Within DFT-HSE06, a Si dangling bond (backed by three Si, a centre of the Pb family) near the interface of SiO2/Si(111) (Si side of interface 1, d = 1.1 Å) (remark: one site in one model; this method failed its lab check) is found to have an E − Ev of Si for the vertical -1 → 0 transition of 0.63 eV, an ionic relaxation energy in charge state 0 after a vertical transition from charge state -1 of 0.44 eV and a mass-weighted atomic displacement on charge capture or emission, ΔQ (0/-1) of 3.0 amu^½ Å.

Within DFT-HSE06, interstitial H near the interface of Si4O5N2 on Si(001) (1.9 Å into the amorphous Si4O5N2 from interface 2, bonded to 1 N at charge +1, bonded to 1 Si at charge -1) (remark: one site in one model; one charge is only metastable; this method missed its lab check; includes rebonding) is found to have an E − Ev of Si for the vertical 0 → +1 transition of 0.17 eV, an ionic relaxation energy in charge state +1 after a vertical transition from charge state 0 of 1.29 eV and a mass-weighted atomic displacement on charge capture or emission, ΔQ (+1/0) of 8.6 amu^½ Å.

an O vacancy near the interface of HfO2 on Si(001) (2.6 Å into the amorphous HfO2 from interface 2, the lower (001) face of Si against HfO2, at a site bonded to 3 Hf) was studied in DFT-HSE06 (remark: one site in one model; one charge is only metastable; the glass itself may hold the carrier; a lower structure may be missing; this method missed its lab check; includes rebonding), where its E − Ev of Si for the vertical +1 → +2 transition equals -0.02 eV, its ionic relaxation energy in charge state +2 after a vertical transition from charge state +1 equals 1.33 eV and its mass-weighted atomic displacement on charge capture or emission, ΔQ (+2/+1) equals 7.1 amu^½ Å.

a Si dangling bond back-bonded to three Si atoms near the interface of a Si(001)/SiO2/HfO2 stack (0.7 Å from the bottom SiO2/Si(001) interface (interface 4), on the Si side) was studied in DFT-HSE06 (remark: one site in one model; one charge is only metastable; this method failed its lab check), where its E − Ev of Si for the vertical +1 → 0 transition equals 0.27 eV, its ionic relaxation energy in charge state 0 after a vertical transition from charge state +1 equals 0.35 eV and its mass-weighted atomic displacement on charge capture or emission, ΔQ (+1/0) equals 3.1 amu^½ Å.

Within DFT-HSE06, a near-interface N dangling bond back-bonded to two Si for Si3N4 on Si(001) (distance from interface 2 into the amorphous Si3N4: 0.1 Å) (remark: one site in one model; the glass itself may hold the carrier; this method missed its lab check) is found to have an E − Ev of Si for the vertical 0 → -1 transition of 0.20 eV, an ionic relaxation energy in charge state -1 after a vertical transition from charge state 0 of 0.15 eV, an E − Ev of Si for the vertical -1 → 0 transition of -0.01 eV, an ionic relaxation energy in charge state 0 after a vertical transition from charge state -1 of 0.07 eV and a mass-weighted atomic displacement on charge capture or emission, ΔQ (0/-1) of 0.9 amu^½ Å.